DFT results

YIrSi (space group Pnma, No. 62), Ir 4f, reference: iridium, in space group 225 | r²SCAN | Fermi-referenced EB 60.22 eV | XPS binding energy shift -0.58 eV | initial-state shift -0.87 eV | BE shift due to core-hole screening 0.29 eV
FeAl6 (space group Cmcm), Al 2p core level, reference: aluminium, in space group 225 | r²SCAN | Fermi-referenced EB 72.66 eV | XPS binding energy shift -0.04 eV | initial-state shift -0.22 eV | BE shift due to core-hole screening 0.18 eV
Cu3Au-type TiIr3, Ti 2p, reference: titanium, in space group 194 | r²SCAN | Fermi-referenced EB 454.21 eV | XPS binding energy shift 0.41 eV | initial-state shift 0.16 eV | BE shift due to core-hole screening 0.25 eV
La3TiSb5 (space group P63/mcm), Sb 3d core level, reference: antimony, in space group 166 | r²SCAN | Fermi-referenced EB 527.22 eV | XPS binding energy shift -0.98 eV | initial-state shift -1.04 eV | BE shift due to core-hole screening 0.06 eV
perovskite LaNiO3 (space group R-3c, No. 167), O 1s | r²SCAN+U | Fermi-referenced EB 527.83 eV
Pd12Au3Sb (space group P4/mmm, No. 123), Au 4f, reference: gold, in space group 225 | r²SCAN | Fermi-referenced EB 83.37 eV | XPS binding energy shift -0.63 eV | initial-state shift -0.56 eV | BE shift due to core-hole screening -0.07 eV
TiW3 (space group Fm-3m), Ti 2p core level, reference: titanium, in space group 194 | r²SCAN | Fermi-referenced EB 453.12 eV | XPS binding energy shift -0.68 eV | initial-state shift -0.92 eV | BE shift due to core-hole screening 0.25 eV
MoAlB MAB phase (space group Cmcm), Al 2p3/2 core level | HSE06 | Fermi-referenced EB 72.77 eV
G-phase MnAl12, Mn 2p, reference: ferromagnetic MnP, in space group 62 | r²SCAN | Fermi-referenced EB 638.37 eV | XPS binding energy shift -0.33 eV | initial-state shift -0.44 eV | BE shift due to core-hole screening 0.11 eV
TiNiPtZn (space group I-4m2, No. 119), Ti 2p, reference: titanium, in space group 194 | r²SCAN | Fermi-referenced EB 454.54 eV | XPS binding energy shift 0.74 eV | initial-state shift 0.75 eV | BE shift due to core-hole screening -0.01 eV
AlHf4N3 (space group P63/mmc, No. 194), Hf 4f, reference: hafnium, in space group 194 | r²SCAN | Fermi-referenced EB 14.92 eV | XPS binding energy shift 0.72 eV | initial-state shift 0.53 eV | BE shift due to core-hole screening 0.19 eV
ThRhAl (space group P-62m), Rh 3d5/2 core level | HSE06 | Fermi-referenced EB 305.31 eV
TaRu (space group P4/mmm), Ta 4f core level, reference: tantalum, in space group 229 | r²SCAN | Fermi-referenced EB 23.11 eV | XPS binding energy shift 1.51 eV | initial-state shift 1.53 eV | BE shift due to core-hole screening -0.02 eV
Co3NiSi8 (space group Pm-3m), Si 2p core level, reference: silicon, in space group 227 | r²SCAN | Fermi-referenced EB 99.32 eV | XPS binding energy shift 0.53 eV | initial-state shift 0.76 eV | BE shift due to core-hole screening -0.23 eV
Zr2Zn (space group I4/mmm, No. 139), Zn 2p, reference: zinc, in space group 194 | r²SCAN | Fermi-referenced EB 1021.18 eV | XPS binding energy shift -0.62 eV | initial-state shift -0.36 eV | BE shift due to core-hole screening -0.27 eV
Ti8C5 (space group R-3m, No. 166), C 1s, reference: graphite, in space group 194 | r²SCAN | Fermi-referenced EB 281.59 eV | XPS binding energy shift -2.81 eV | initial-state shift -1.59 eV | BE shift due to core-hole screening -1.22 eV
Chevrel-phase Mo3Te4, Te 3d, reference: NiTe2, in space group 164 | r²SCAN | Fermi-referenced EB 572.08 eV | XPS binding energy shift -0.54 eV | initial-state shift -0.92 eV | BE shift due to core-hole screening 0.39 eV
ScCo (space group Pm-3m, No. 221), Sc 2p, reference: scandium, in space group 194 | r²SCAN | Fermi-referenced EB 398.06 eV | XPS binding energy shift -0.24 eV | initial-state shift -0.82 eV | BE shift due to core-hole screening 0.57 eV
Ba4NiRh2Zn (space group P-6m2, No. 187), Zn 2p, reference: zinc, in space group 194 | r²SCAN | Fermi-referenced EB 1021.23 eV | XPS binding energy shift -0.57 eV | initial-state shift -0.48 eV | BE shift due to core-hole screening -0.09 eV
La3MgIr2 (space group Ibam, No. 72), Mg 2p, reference: magnesium, in space group 194 | r²SCAN | Fermi-referenced EB 49.20 eV | XPS binding energy shift -0.30 eV | initial-state shift -0.44 eV | BE shift due to core-hole screening 0.14 eV
rock salt GeSe (space group Fm-3m, No. 225), Ge 3d5/2 | HSE06 (remark: The crystal has few states at the Fermi level, so the lifted electron may raise that level in the supercell, and the energy with it. In r2SCAN such crystals' lines lay up to 0.8 eV above those with the electron taken out) | Fermi-referenced EB 30.11 eV
Ta2CN (space group P4/mmm, No. 123), Ta 4f, reference: tantalum, in space group 229 | r²SCAN | Fermi-referenced EB 23.89 eV | XPS binding energy shift 2.29 eV | initial-state shift 2.25 eV | BE shift due to core-hole screening 0.04 eV
LaAg8Zn4 (space group I4/mmm, No. 139), Zn 2p, reference: zinc, in space group 194 | r²SCAN | Fermi-referenced EB 1021.55 eV | XPS binding energy shift -0.25 eV | initial-state shift -0.29 eV | BE shift due to core-hole screening 0.04 eV
Nb5Te4 (space group I4/m, No. 87), Nb 3d, reference: niobium, in space group 229 | r²SCAN | Fermi-referenced EB 203.39 eV | XPS binding energy shift 1.09 eV | initial-state shift 1.25 eV | BE shift due to core-hole screening -0.15 eV